DFT results

* Zn3STe2 (C222), +2.4% biaxial strain in the (001) plane: Stillinger-Weber (force field) strain energy Es 8.557 meV atom⁻¹, average in-plane normal stress (+ tensile, − compressive) 2.154 GPa